Ti2VCu3 in P3m1, under an applied pressure of 8 GPa
functional: r2SCAN meta-GGA
volume: 12.8 Å³/atom

Pd2GeSi in Pmn21
functional: DFT (PBE)
remark: without LO-TO splitting
highest zone-center phonon: 347 cm-1